GaAlCs2S4 [C2, #5], biaxially strained by +1.2% in the (001) plane by r²SCAN -> energy relative to the unstrained cell 0.612 meV/atom, mean in-plane stress, positive in tension 0.335 GPa
Sb2OS2, ultrathin sheet, εyy = +4.8%, other strain components zero, y in-plane and ⊥ shortest lattice vector by MACE-MPA-0 (machine-learned potential) -> energy relative to the unstrained cell 6.168 meV/atom, uniaxial stress, positive in tension 0.921 N/m
GaAlCu2O4 [P-3m1, #164], biaxially strained by -3% in the (0001) plane by TPSS -> energy relative to the unstrained cell 21.47 meV/atom, mean in-plane stress, positive in tension -10.67 GPa
RuWO5 [Amm2], +1.5% biaxial strain in the (100) plane by LDA (remark: doubtful: it includes the strain energy of another functional's geometry) -> energy relative to the unstrained cell 16.15 meV/atom
CdKSb [P4/nmm, #129], -1.5% axial strain in the [110] direction by GGA-PBEsol -> energy relative to the unstrained cell 0.793 meV/atom, uniaxial stress, positive in tension -0.562 GPa
RhCoAs [Pnma], +1.2% uniaxial strain along [010] by MACE-MPA-0 (machine-learned potential) -> energy relative to the unstrained cell 1.060 meV/atom, uniaxial stress, positive in tension 2.169 GPa
hcp Y [P63/mmc], +1.5% uniaxial strain along [11-20], other dimensions held by PET-OMat-S (machine-learned potential) -> energy relative to the unstrained cell 1.363 meV/atom, uniaxial stress, positive in tension 0.871 GPa
AlB3N4 [P-4m2, #115], biaxially strained by -1.5% in the (110) plane by PET-OMat-S (machine-learned potential) -> energy relative to the unstrained cell 6.725 meV/atom, mean in-plane stress, positive in tension -10.41 GPa
FeCo3PtNi3 [Pmm2], -1.2% uniaxial strain along [010] by MACE-MPA-0 (machine-learned potential) -> energy relative to the unstrained cell 1.727 meV/atom, uniaxial stress, positive in tension -3.895 GPa
InSc4N5 [C2/m, #12], biaxially strained by -1.6% in the (001) plane by PET-MAD-S 1.6 (machine-learned potential) -> energy relative to the unstrained cell 8.041 meV/atom, mean in-plane stress, positive in tension -7.227 GPa
MoW2O9 [P-3m1, #164], +1.5% axial strain in the [0001] direction by SevenNet-l3i5 (machine-learned potential) -> energy relative to the unstrained cell 1.617 meV/atom, uniaxial stress, positive in tension 2.438 GPa
CaCl2-type CaBr2 [Pnnm, #58], uniaxial ε_[010] = +1%, ε⊥ = 0 by PET-OMat-S (machine-learned potential) -> energy relative to the unstrained cell 0.238 meV/atom, uniaxial stress, positive in tension 0.290 GPa
In3AsSb2 [I-4m2, #119], biaxially strained by +2.25% in the (001) plane by PET-MAD-S 1.6 (machine-learned potential) -> energy relative to the unstrained cell 6.256 meV/atom, mean in-plane stress, positive in tension 1.356 GPa
BiCsF4 [R-3m, #166], applied [0001]–[1-100] shear of +2.25% by LAK -> energy relative to the unstrained cell 0.659 meV/atom, shear stress 0.466 GPa
Hf2PtNiGe2 [P-4m2], +1% biaxial strain in the (001) plane by GGA-PBEsol -> energy relative to the unstrained cell 2.472 meV/atom, mean in-plane stress, positive in tension 2.229 GPa
NiRb2F6 [Fm-3m, #225], biaxially strained by +3% in the (001) plane by GGA-PBEsol -> energy relative to the unstrained cell 2.028 meV/atom, mean in-plane stress, positive in tension 0.943 GPa